Simulation summary

## CuGeSr(110) surface [I4₁md, #109], t_film = 7.6 Å
r2SCAN+D3(BJ) results
surface energy σ: 1.06 J/m2

## RuGeSi [P4/nmm], (001) surface, 5.4 Å film
DFT-r2SCAN results
average nearest-neighbor distance ⟨d_NN⟩: 2.521 angstrom
geometric slab thickness excluding atomic radii: 3.888 angstrom
smallest interatomic separation: 2.366 angstrom

## AgMg₂Sr(001) surface [Cmcm, #63], t_film = 12.6 Å
DFT-r2SCAN results
calculated energy band gap: 0.00 eV

## Ni6In2Sn3Sb [Pmm2]
DFT-r2SCAN results
enthalpy of formation: -0.19 eV/atom

## Ba3AlN3 [P63/m]
DFT-r2SCAN results
enthalpy of formation: -0.87 eV/atom

## Mg₃Pd₄Ta(110) surface [P4/mmm, #123], t_film = 10.3 Å
HSE12s results
vacuum work function: 4.03 eV

## O₄Sn₃Zn [Pm, #6]
rVV10 results
direction-averaged hole mass m_h (harmonic mean): 0.631 m₀
arithmetic mean of the Voigt and Reuss shear moduli: 14.03 GPa
Young's modulus (Voigt–Reuss–Hill average): 35.82 GPa
VRH Poisson's ratio: 0.277

## La₂Ni₃(110) surface [Cmce, #64], t_film = 4.4 Å
vdW-DF results
vacuum work function: 1.58 eV